Calculated properties

r²SCAN+rVV10 on rev-vdW-DF2 geometries run on clean molybdenum (110) surface, ordered monolayer of the amine C4H11N (R-NH2 → RNH2*, R = butyl), coverage 4.09 molecules nm⁻², 2 per surface cell (remark: this kind of calculation missed its lab check; such changes were mostly too negative) finished: change in work function on coating = -2.61 eV
rev-vdW-DF2 run on Rh(110) with N at the transition state for inward diffusion, 1.6 × 10¹⁴ N atoms/cm², between the preferred adsorption site and the preferred site up to 2.15 Å below the surface finished: vibrational frequency of N in the fixed host (lower of two modes across the path) = 533 cm⁻¹, vibrational frequency of N in the fixed host (higher of two modes across the path) = 768 cm⁻¹
ωB97M-V//ωB97X-D3(BJ) run on the gas-phase dissociative ionization e⁻ + Ti(GeH3)Cl3 → TiCl3 + GeH3⁺ + 2 e⁻ (remark: not checked against measurements) finished: thermochemical threshold energy at 0 K = 9.36 eV
ωB97M-V//ωB97X-D3(BJ) run on gas-phase dissociative ionization e⁻ + Sn(iPr)(NMe2)2 → Sn(iPr)(NMe2) + NMe2⁺ + 2 e⁻ (remark: not checked against measurements; a ground state's spin is unsure; the ion is taken intact, though it has a lower isomer) finished: thermochemical threshold energy at 0 K = 9.93 eV
scalar-relativistic r²SCAN run on an isolated pair of neutral Al and Ir atoms, lowest electronic state found, positive if the Ir end is positive finished: dipole moment (2 Å apart) = -0.33 D
r²SCAN+rVV10 run on free-standing (111) slab of polar orthorhombic (Pca21) Hf0.5Zr0.5O2 with 2 cation layers, polar axis along c, alternating Hf and Zr planes, 4 H2O adsorbed on each surface and 1 H⁺ transferred from the positive to the negative surface per 45 Å² cell (remark: not checked against measurements) finished: surface stress along the cell's 7.14 Å edge (positive if tensile) = 1.04 N/m, surface stress perpendicular to the cell's 7.14 Å edge (positive if tensile) = 0.81 N/m, magnitude of the shear surface stress along the cell's 7.14 Å edge = 0.14 N/m
PBE0-D3(BJ)//ωB97X-D3(BJ) run on gas-phase dissociation Bi(vinyl)3 → Bi(vinyl)2 + C2H3 (remark: not checked against measurements) finished: bond dissociation energy at 0 K = 2.32 eV
r²SCAN+rVV10 on rescaled rev-vdW-DF2 geometries run on single O-for-Mo substitution 3.1 Å under the terminating Si plane of tetragonal MoSi2(112), relaxed O position: off-site (remark: the same calculation in rev-vdW-DF2 missed its lab check on pure metals) finished: substitution energy (O taken from gaseous H2O minus H2, Mo returned to solid Mo) = 3.17 eV, segregation energy (from the like site 5.0 Å deep, negative if this site is favored) = -0.87 eV
TASK run on Mo vacancy near the interface of h-BN on monolayer MoS2, 3.1 Å into the 2D MoS2 monolayer from interface 2, 6 S nearest neighbours (remark: one site in one model; shallow levels aren't counted; the carrier is trapped on other atoms nearby; a broken-symmetry spin state) finished: stable charge with the Fermi level at the VBM of monolayer MoS2 = 0.00 e, stable charge with the Fermi level at the CBM of monolayer MoS2 = -2 e
PBEsol run on cubic Al1 Ni1 (Pm-3m), Ar_Ni (remark: not checked against measurements) finished: formation energy relative to that of Ar's most stable site (extreme Ni-rich limit, where a native defect costs no energy) = 1.05 eV, formation energy relative to that of Ar's most stable site (extreme Al-rich limit, where a native defect costs no energy) = 0.00 eV, formation energy relative to that of Ar's most stable site (chemical potentials midway between their two extremes) = 0.05 eV
rev-vdW-DF2 run on the reaction cyclo[CCCHCHCH]* → CCHCHCHC* on Ru(10-11) (remark: this method missed its lab check; no saddle, as the path falls straight to the products) finished: energy of the proposed path's top above the adsorbed reactant = 0.70 eV
HSE06+rVV10 on r²SCAN+rVV10 geometries run on one Na atom on free-standing graphene with a single C vacancy (remark: the same calculation in r2SCAN+rVV10 missed its lab check) finished: binding energy (at its deepest site, against the free atom, positive if bound) = 2.19 eV, energy relative to the free atom (at the transition state for passing through) = 3.74 eV, energy relative to an adatom on the pristine sheet (at its deepest site) = -1.40 eV, energy relative to an adatom on the pristine sheet (at the transition state for passing through) = 4.54 eV
RPBE//rev-vdW-DF2 run on reaction Al(CH3CH(CH2)CH3)2(hfac)* → Al(CH3CH(CH2)CH3)(hfac)* + CH3CH(CH2)CH3* on Al-terminated θ-CuAl2(001), hfac: hexafluoroacetylacetonate (remark: this method puts whole depositions too far uphill) finished: reaction energy (each species adsorbed separately) = -0.63 eV
PBEsol ΔSCF on r²SCAN+rVV10 geometries run on AlN(10-10), with one NH2 on each top Al and one H on each top N, surface N atom (bonded to 2 H and Al, and to Al of the adsorbate; donating 2 H bonds to N; level with the adsorbate-free surface's top heavy atom) beside the adsorbed product of the step N-AlEt2* + NH3 → N-AlEt(NH2)* + C2H6 (earlier: AlEt3 monomer binds at N-H and loses Et as C2H6), coverage 1.08 per nm² (remark: its lab check passed, but had no case like this; the product may have lower forms) finished: core-level N 1s binding energy (from the vacuum level of the adsorbate-free surface, calibrated to one measured line) = 402.57 eV, core-level N 1s binding-energy shift (relative to the substrate's own line) = 1.63 eV
r2SCAN run on quartz (SiO2) (P3221), Be_Si, defect charge of -2 (remark: such values missed their lab check; the frozen core may make Si's shifts 10 to 20% too large) finished: initial-state Si 2p binding-energy shift from the perfect crystal (mean over 4 atoms 3.0 Å from the defect's centre) = -2.56 eV
RPBE//rev-vdW-DF2 run on OH adsorbed on Si-terminated IrSi(011) (axes b < a < c) (remark: the same calculation in rev-vdW-DF2 missed its lab check) finished: formation energy (against H2O(g) and H2(g)) = -0.97 eV